First-principles data

Q: What does r2SCAN give for PtCuAg (I4mm)?
A: The (ρλ)_max (worst transport axis) is 12.5 ×10⁻¹⁶ Ω m².